{"compound": "GeZrO3", "space_group": "#221", "method": "LAK", "ν_H": 0.308, "polycrystalline longitudinal sound velocity [km/s]": 7.286, "shear sound speed (polycrystalline) [km/s]": 3.835, "Debye temperature from elastic constants [K]": 526.0}